Simulation summary

Al2Au4MgSr (R-3m) was studied in DFT-r2SCAN, where its N(E_F) including spin-orbit coupling equals 0.32 per eV per atom.